Simulation summary

Q: What does r²SCAN + SOC give for BeCeN₄Sc₂ (Cmcm)?
A: The magnitude of the valence-band spin splitting is 0.00 meV, the valence-band spin-splitting constant is 0.00 eV Å, the SOC-induced conduction-band spin splitting is 0.00 meV and the spin-splitting coefficient αCB is 0.00 eV Å.